Computed values

Calculations on orthorhombic Ga3InNP2As in Pmm2, No. 25 (ε_biax = +3% in the (001) plane) with HSE06 hybrid DFT yield a calculated band gap of 0.75 eV.
Calculations on orthorhombic PbSn3Co2 in Fmm2, No. 42 with PET-OMat-S (machine-learned potential) (remark: doubtful: the cell and its end members may not have kept one structure) yield an energy of mixing from CoSn2 and CoPb2 in the I4/mcm structure of 23.71 meV/atom.
With PET-OMat-S+D3(BJ) (machine-learned potential), we obtain for trigonal Bi4Sb2S3 in P-3m1, No. 164 (ε_biax = +1.5% in the (0001) plane) a lowest optical phonon at the zone centre (negative if imaginary) of 23.00 cm⁻¹.
With HLE16, we obtain for Sc3GaO6 in R-3 a mean electronic relative permittivity of 4.214, a long-wavelength refractive index (mean over directions) of 2.053 and a birefringence (extraordinary less ordinary index) of -0.024.
With vdW-DF2, we obtain for monoclinic ordered Mo0.5W0.5Pt5 in C2/m, No. 12 an energy of formation of -0.17 eV per atom.
With PET-MAD-S 1.6 (machine-learned potential), we obtain for orthorhombic BiCdCaK2Sb in I2_12_12_1, No. 24 a transverse speed of sound in a polycrystal of 1.742 km/s and an elastic Debye temperature of 174.8 K.
With HSE06 hybrid DFT, we obtain for monoclinic ordered ZnS0.25Se0.25Te0.5 in Cm, No. 8 (ε_[010] = -1.5%, uniaxial) a lattice constant a of 13.77 Å, a lattice constant b of 4.083 Å, a lattice constant c of 7.219 Å, a density of 5.211 g/cm³, a mean distance to the nearest neighbour of 2.456 Å and a shortest distance from Te to its first shell of neighbours of 2.587 Å.
With HSE06 hybrid DFT, we obtain for Ag4Au2TaNbS8 in P-4m2 a lowest optical phonon at the zone centre (negative if imaginary) of 22.99 cm⁻¹.
With DFT-LDA, we obtain for NbVAu2 in P4/mmm (+0.75% biaxial strain in the (110) plane) a density of states within about 0.2 eV of the Fermi level of 1.153 states/eV per atom and a mean Fermi velocity of 3.389 10⁵ m/s.
With HSE06 hybrid DFT, we obtain for orthorhombic aluminium niobate in Cmmm, No. 65 (ε_[100] = +1.5%, uniaxial) a calculated band gap of 2.99 eV.
With DFT-LDA, we obtain for tetragonal ordered Mo0.5W0.5S3 in P4cc, No. 103 (remark: doubtful: it includes the strain energy of another functional's geometry) an energy of mixing from WS3 and MoS3 in the P4/ncc structure of -0.333 meV/atom.
With r2SCAN meta-GGA, we obtain for tetragonal ordered GaSb0.375As0.625 in I-4m2, No. 119 a density of 5.391 g/cm³, a mean distance to the nearest neighbour of 2.503 Å, a lattice constant a of 8.266 Å, a lattice constant c of 11.70 Å, a mean distance from As to its 4 nearest neighbours of 2.492 Å and a mean distance from Sb to its 4 nearest neighbours of 2.601 Å.
Calculations on monoclinic calcium metatantalate in C2/m, No. 12 with GGA-PBEsol yield a lowest optical phonon at the zone centre (negative if imaginary) of 113.9 cm⁻¹, a mean electronic relative permittivity of 4.003, a mean lattice thermal conductivity at 300 K of 6.547 W/(m K), a mean lattice thermal conductivity at 300 K with a single isotope of each element of 6.560 W/(m K) and a long-wavelength refractive index (mean over directions) of 2.001.
Calculations on tetragonal ZnZrSc2 in P4mm, No. 99 with GGA-PBEsol yield a density of states within about 0.2 eV of the Fermi level of 1.320 states/eV per atom, a mean Fermi velocity of 1.865 10⁵ m/s, a shear modulus (Hill average) of 31.68 GPa, a Young's modulus (Hill average) of 83.03 GPa, an elastic constant C11 of 106.8 GPa and an elastic constant C12 of 43.07 GPa.
Calculations on tetragonal HfBaN2 in P4/nmm, No. 129 with DFT-LDA yield an energy of formation of -1.63 eV per atom.
Calculations on monoclinic ordered AuAlS0.5Se1.5 in C2, No. 5 with r2SCAN meta-GGA yield a mean electron mass of 0.34 electron masses.
Calculations on cubic SnCuMgLi in F-43m, No. 216 (lattice fixed to that of LiMgPtSn) with DFT-LDA yield a density of states within about 0.2 eV of the Fermi level of 0.171 states/eV per atom and a mean Fermi velocity of 8.345 10⁵ m/s.
With PET-MAD-S 1.6 (machine-learned potential), we obtain for monoclinic Zn3Mg3S2Te2Se2 in Cm, No. 8 a volume of 25.3 Å³ per atom.
With GGA-PBEsol, we obtain for tetragonal PtAgCaGe2 in I-4m2, No. 119 (remark: without LO-TO splitting) a top optical phonon of 243 cm⁻¹.
Calculations on Cd3HgZn2S6 in P3m1 with optB88-vdW yield a calculated band gap of 0.60 eV.
With PET-OMat-S (machine-learned potential), we obtain for Cd3Se2Te in P3m1 an energy of formation of -0.56 eV per atom.
Calculations on tetragonal MoHf3N4 in I4/mmm, No. 139 with PET-OMAD-S (machine-learned potential) yield an elastic constant C44 of 78.41 GPa, a Poisson's ratio (Hill average) of 0.282, a longitudinal speed of sound in a polycrystal of 5.679 km/s, a transverse speed of sound in a polycrystal of 3.127 km/s and an elastic Debye temperature of 466.5 K.
With vdW-DF-C09, we obtain for MnPtO4 in I41md (remark: not the ground state; doubtful: it includes the strain energy of another functional's geometry) an energy of formation of -1.37 eV per atom.
Calculations on hexagonal NbTi5 in P6/mmm, No. 191 with HSE06 hybrid DFT yield a bulk modulus of 136 GPa.
With Stillinger-Weber (force field), we obtain for tetragonal ZnCd2SeTe2 in I-4m2, No. 119 (sheared by +2.4% between the [001] and [100] axes) (remark: without LO-TO splitting) a top optical phonon of 266 cm⁻¹.
Calculations on tetragonal CaBa2SbBr2Cl in P4/mmm, No. 123 with HSE06 hybrid DFT (remark: without LO-TO splitting) yield a top optical phonon of 154 cm⁻¹.
Calculations on rhombohedral AlBiO3 (ε_biax = +0.8% in the (11-20) plane) with TM yield an energy relative to the unstrained cell of 1.037 meV/atom and a mean in-plane stress, positive in tension of 2.309 GPa.
Calculations on triclinic Ga3Zr4Hf2O3 in P1, No. 1 with DFT-LDA (remark: doubtful: it includes the strain energy of another functional's geometry) yield an energy of formation of -1.69 eV per atom.
Calculations on tetragonal Cd2NiCo in P4/mmm, No. 123 with optB88-vdW yield a lowest optical phonon at the zone centre (negative if imaginary) of 47.62 cm⁻¹.
With r2SCAN meta-GGA, we obtain for rhombohedral TaLaBa2S6 in R-3, No. 148 a static permittivity of 61.7.
Calculations on orthorhombic CoCa2O3 in Immm, No. 71 with r2SCAN meta-GGA yield a density of 4.238 g/cm³, a mean distance to the nearest neighbour of 2.028 Å, a lattice constant a of 3.289 Å, a lattice constant b of 3.660 Å, a lattice constant c of 12.18 Å and a mean distance from the Co site to its 4 nearest neighbours of 1.887 Å.
With DD-PBE0, we obtain for trigonal IrSF in P3m1, No. 156 a calculated smallest direct gap of 2.974 eV.